Calculated properties

- Zn2Cd4SeTe5 [P3m1], -3% biaxial strain in the (0001) plane: HSE06 computed smallest direct gap 1.311 eV, energy relative to the unstrained cell 15.15 meV/atom, mean in-plane stress, positive in tension -2.596 GPa
- ordered Rb0.5K1.5N2F [No. 8]: r2SCAN mean distance from K to its 8 nearest neighbours 2.838 Å, mean distance from Rb to its 8 nearest neighbours 2.932 Å
- AuBaO4 [No. 2]: LAK computed band gap 1.11 eV
- TaVCN [No. 187]: BEEF-vdW density of states within about 0.2 eV of the Fermi level 0.560 states/eV per atom, mean Fermi velocity 4.303 10⁵ m/s, Drude plasma energy (mean over directions) 5.094 eV, Drude plasma energy (in the basal plane) 4.320 eV, Drude plasma energy (along c) 6.366 eV, resistivity times mean free path, ρλ (mean over directions) 8.552 10⁻¹⁶ Ω m²
- AlCuAgIr [No. 216], on the lattice of IrPdCuAl: HISS density of states within about 0.2 eV of the Fermi level 0.260 states/eV per atom, mean Fermi velocity 9.864 10⁵ m/s
- PtLi2H4 [No. 139]: MS2 energy of formation -0.40 eV/atom
- Ag5Ti [No. 123]: r2SCAN volume 17.1 Å³/atom
- Zr3NbC2N2 [P-6m2]: HSE06 density of states within about 0.2 eV of the Fermi level 0.318 states/eV per atom
- Ba2SbCl [R-3m]: PBEsol computed band gap 0.72 eV
- Sn2GeSe3 [No. 156], +0.8% biaxial strain in the (11-20) plane: SOGGA11 (remark: doubtful: differences from other cells or methods may come from unequal k-meshes, smearings or other settings) lowest optical phonon at the zone centre (negative if imaginary) 76.38 cm⁻¹
- SnTaSSe3 [No. 156]: rVV10 lattice constant a 3.612 Å, lattice constant c 12.60 Å, density 6.632 g/cm³, mean distance to the nearest neighbour 2.674 Å
- LuTaO4 (lutetium tantalate) [No. 88]: LDA (remark: doubtful) mean electron mass 2.12 m_e